DFT results

r²SCAN predicts that a film with its surfaces parallel to the (110) planes of intermetallic ScTiCo2 (~8 Å thick, outermost Sc replaced by Y) (remark: doubtful) has a vacuum work function of 3.4 eV.
r²SCAN predicts that a (111) film of Y2FeGa6 (about 15 Å thick (on the ordered crystal's own axes), with Zn for the outermost Ga) (remark: doubtful) has a vacuum work function of 3.8 eV.
r²SCAN gives the (11-20) intermetallic BaGaAl surface (P-6m2, hexagonal) (8.9 Å thick) a vacuum work function of 3.0 eV.
PBEsol predicts that the (010) surface of Cr5MnRh6 (Cmmm) (11.3 Å film) (remark: not the ground state; doubtful) has a vacuum work function of 4.8 eV.
r2SCAN+SOC predicts that the (100) surface of W2B3 (tungsten boride) (Imm2, orthorhombic) (6.1 Å thick) has a vacuum work function of 5.1 eV.
OFR2 predicts that a film with its surfaces parallel to the (100) planes of intermetallic CaAuGa (about 8 Å thick, orientation given in the ordered crystal's axes, with yttrium in place of the outermost calcium) has a vacuum work function of 3.2 eV.
PBEsol predicts that the (110) intermetallic NbNiCuAl surface (F-43m, cubic) (6.3 Å thick) has a vacuum work function of 4.6 eV.
r²SCAN predicts that a film with its surfaces parallel to the (010) planes of Ni5Si (nickel silicide) (thickness ≈ 11 Å) (remark: doubtful) has a vacuum work function of 4.4 eV.
PBEsol gives a film with its surfaces parallel to the (001) planes of intermetallic Fe2PdNi6 (about 7 Å thick, orientation given in the ordered crystal's axes, with manganese in place of the outermost nickel) a vacuum work function of 3.9 eV.
HSE06 gives the (100) surface of Au5Cu (Cmmm) (9.8 Å film) a vacuum work function of 4.8 eV.
N12 predicts that the (100) surface of Ta3Mo (C2/m) (9.2 Å film) has a vacuum work function of 4.4 eV.
r2SCAN+rVV10 predicts that the (001) intermetallic Rh2ZnIn5 surface (P42/m, tetragonal) (10.7 Å thick) has a vacuum work function of 4.4 eV.
LDA predicts that the (100) CrB-type GaSc surface (11.9 Å thick) has a vacuum work function of 3.7 eV.
PBEsol predicts that the (100) surface of Rh3Cu (I4/mmm) (3.7 Å film) has a vacuum work function of 5.2 eV.
r2SCAN+SOC gives the (10-10) intermetallic SrMgAu2Ga2 surface (P-3m1, trigonal) (15.4 Å thick) a vacuum work function of 4.3 eV.
HSE06 predicts that a (001) film of Y2C (about 8 Å thick, with Lu for the outermost Y) has a vacuum work function of 2.8 eV.